formula & space group & case & functional & remark & highest optical phonon frequency at Γ [1/cm] \\
\hline
tetragonal PdIn$_{8}$ & I4/mmm, No. 139 & - & SevenNet-l3i5 (machine-learned potential) & doubtful: it relaxed to a cell whose proportions differ from the given one's by over 8%; without LO-TO splitting & 99 \\
triclinic C$_{4}$H$_{10}$O & P1, No. 1 & at 6 GPa & HSE06+D3(BJ) & without LO-TO splitting & 3355 \\
tetragonal Ge$_{2}$ZrSnO$_{6}$ & P4/mmm, No. 123 & - & PBEsol & without LO-TO splitting & 811 \\
tetragonal Ir$_{4}$Rh$_{4}$Zn$_{4}$Al$_{3}$Ge & P$\bar{4}$2m, No. 111 & - & PET-OMAD-S (machine-learned potential) & without LO-TO splitting & 364 \\
rhombohedral ordered Mg$_{0.5}$Zn$_{0.5}$Ti$_{2}$Ag & R$\bar{3}$m, No. 166 & - & PBEsol & without LO-TO splitting & 296 \\
trigonal ordered In$_{0.5}$Al$_{0.5}$As & P3m1, No. 156 & -1% isotropic strain within the (11$\bar{2}$0) plane & r²SCAN & without LO-TO splitting & 357 \\
Co4Sb4SeS3 & R3 & - & SevenNet-0 (machine-learned potential) & without LO-TO splitting & 238 \\
TaVS5 & P-1 & - & PET-OMAD-S (machine-learned potential) & without LO-TO splitting & 442 \\
rhombohedral TiWRuCo$_{3}$ & R3m, No. 160 & - & MACE-MPA-0 (machine-learned potential) & without LO-TO splitting & 356 \\
cubic Ti$_{6}$PdPt & Pm$\bar{3}$, No. 200 & - & EAM (force field) & without LO-TO splitting & 410 \\
hexagonal KSnP & P6$_{3}$mc, No. 186 & - & PBEsol & without LO-TO splitting & 310 \\
tetragonal ZrNiGe$_{2}$ & P4/nmm, No. 129 & - & PET-OMat-S (machine-learned potential) & without LO-TO splitting & 257 \\
cubic Ir$_{2}$Si & Fm$\bar{3}$m, No. 225 & - & PBEsol & without LO-TO splitting & 393 \\
Mg7S2Se2Te3 & R3m & - & PET-OMat-S+D3(BJ) (machine-learned potential) & without LO-TO splitting & 376 \\
orthorhombic ordered In$_{0.6}$Al$_{0.4}$P$_{0.8}$As$_{0.2}$ & Imm2, No. 44 & - & PBEsol & without LO-TO splitting & 416 \\
tetragonal TiMn$_{2}$Fe$_{5}$ & I4/mmm, No. 139 & - & SevenNet-l3i5 (machine-learned potential) & without LO-TO splitting & 295 \\
Ta11Cr & Cmmm & - & PET-OMat-S (machine-learned potential) & without LO-TO splitting & 183 \\
orthorhombic LiSb$_{3}$O$_{4}$Cl$_{2}$ & Amm2, No. 38 & - & SevenNet-l3i5+D3(BJ) (machine-learned potential) & without LO-TO splitting & 546 \\
rhombohedral Cr$_{2}$CdC & R3m, No. 160 & - & MACE-MPA-0 (machine-learned potential) & without LO-TO splitting & 486 \\
tetragonal NiCo$_{6}$Al & P4/mmm, No. 123 & - & PBEsol & without LO-TO splitting & 357 \\
cubic MnNi$_{2}$Li & Fm$\bar{3}$m, No. 225 & - & PBEsol & without LO-TO splitting & 487 \\
Sc3TiO & Pm-3m & - & PBEsol & not the ground state; without LO-TO splitting & 405 \\
tetragonal ordered Hg$_{0.2}$Zn$_{0.8}$S & I$\bar{4}$, No. 82 & - & PET-OMat-S+D3(BJ) (machine-learned potential) & without LO-TO splitting & 329 \\
trigonal CoCu$_{5}$Al$_{4}$ & P3m1, No. 156 & - & SevenNet-l3i5 (machine-learned potential) & without LO-TO splitting & 331 \\
triclinic C$_{26}$H$_{10}$N$_{4}$ & P$\bar{1}$, No. 2 & at 8 GPa & PET-OMat-S+D3(BJ) (machine-learned potential) & without LO-TO splitting & 3213 \\
rhombohedral Ti$_{4}$C$_{3}$Sb & R$\bar{3}$m, No. 166 & - & PET-OMAD-S (machine-learned potential) & without LO-TO splitting & 677 \\
InCuAl2O4 & P-6m2 & - & r²SCAN & without LO-TO splitting & 813 \\
cubic PdIn$_{2}$ & Fm$\bar{3}$m, No. 225 & - & PET-OMat-S (machine-learned potential) & without LO-TO splitting & 141 \\
In5PAs4 & R-3m & - & PET-OMAD-S (machine-learned potential) & without LO-TO splitting & 189 \\
trigonal Ni$_{5}$CuIn$_{9}$ & P31m, No. 157 & - & PET-OMat-S (machine-learned potential) & without LO-TO splitting & 213 \\
tetragonal CaCuAs & I4$_{1}$md, No. 109 & - & MACE-MPA-0 (machine-learned potential) & without LO-TO splitting & 218 \\
tetragonal Ba$_{6}$Bi$_{3}$O$_{2}$ & I4/mmm, No. 139 & - & PBEsol & without LO-TO splitting & 301 \\